First-principles data

## AuCsP in Cmce
r2SCAN+rVV10 results
shear modulus: 11 GPa
Young's modulus: 28 GPa